When Hf$_2$Zr$_5$C$_3$N$_4$ in Cm, No. 8 is calculated with r2SCAN+SOC, the density of electronic states g(E) within roughly 0.4 eV on either side of the Fermi level is 0.219 states/eV per atom.